Simulation summary

LAK on r2SCAN geometries predicts that an In atom (neighbours O at 1.99, 2.03, 2.07 and 2.11 Å; nearest metal Zn at 3.27 Å; 4.49 Å from the defect) at an O vacancy (charge +1; the missing O was bonded to 2 In, 1 Ga and 1 Zn; nearest metals Ga at 1.8 Å, Zn at 2.3 Å, In at 2.4 Å, In at 3.1 Å and Ga at 3.7 Å) in a-InGaZnO$_{4}$ (low density, 5.24 g/cc) (remark: a learned potential made the glass; this form is never the stable one in HSE06) has a net s spin on the atom (in its PAW sphere) of 0.003 electrons, a net p spin on the atom (in its PAW sphere) of 0.000 electrons and a net d spin on the atom (in its PAW sphere) of 0.000 electrons.